DFT (r2SCAN) predicts that La2Ir2Au in P2/m has an elastic Debye temperature of 152.7 K.
PET-OMat-S (machine-learned potential) gives Si3Ge2Sn in Cm an elastic Debye temperature of 373.8 K.